First-principles data

KRb2CsI4 (No. 65); SOGGA11-X; calculated energy gap 6.14 eV
LaInSiSn (No. 47); HISS+SOC; calculated energy gap 0.00 eV
Sc2S3 (R-3); DD-RSH-CAM; calculated energy gap 2.84 eV [lab value: Sc2S3 (Fddd): band gap 2.8 eV]
CaSrRa2Br8 (No. 12); r²SCAN; calculated energy gap 4.61 eV
Zn2PdNiRh2Ca4 (No. 8); SOGGA11; calculated energy gap 0.00 eV
InZnPtBa (No. 8); r²SCAN; calculated energy gap 0.00 eV
MgSrBa (No. 74), with the lattice vectors of BaCaMg; AM05; calculated energy gap 0.00 eV
AuSr2P (No. 225); rSCAN; calculated energy gap 0.80 eV
BaO (P63mc); r²SCAN+D3(BJ)-ATM; calculated energy gap 2.70 eV [lab value: BaO (Fm-3m): band gap 4.2 eV (single crystal)]
GaAl3N2Bi2 (No. 35); r²SCAN; calculated energy gap 0.00 eV
Zn2AuHf (No. 216); HSE; calculated energy gap 0.00 eV
AgTlTe (Pnma); r²SCAN; calculated energy gap 0.90 eV